[r2SCAN+rVV10] bare α-Al2O3(0001), surface Al atom (bonded to 3 O, and to Cl of the adsorbate; 0.5 Å above the adsorbate-free surface's top heavy atom) beside reacted SiH3Cl (split into SiH3 (on O) and Cl (on Al)), coverage 0.73 per nm² (remark: other products may be lower): minimum bond distance r_min(Al–O) = 1.75 Å, distance from Al to its farthest bonded O neighbor = 1.77 Å, aluminum–chlorine bond distance to the adsorbate = 2.14 Å